Formula	System	Method	Remark	Diffusion activation energy [eV]
an extra N atom in amorphous Mo2C	in one cell, at the highest saddle of the easiest endless path, with nearby atoms Mo 1.87, Mo 1.98, Mo 2.05 Å away, without zero-point energy	RPBE on rescaled r2SCAN geometries	not checked against measurements; a saddle's energy may be too low, if the glass itself settled; a most stable site has a host atom moved to another place, and a lower one may have been missed; for H in metallic glasses such barriers are mostly above the measured ones; a learned potential made the glass	2.29
additional C atom in a-TiSi	in one cell, at the highest saddle of the easiest endless path, with nearby atoms Si 1.89, Ti 1.99, Ti 2.00, Ti 2.08 Å away, without zero-point energy	PBEsol on rescaled r2SCAN geometries	not checked against measurements; a site's energy may be too low, if the glass itself settled; a most stable site has a host atom moved to another place, and a lower one may have been missed; for H in metallic glasses such barriers are mostly above the measured ones; a learned potential made the glass	2.30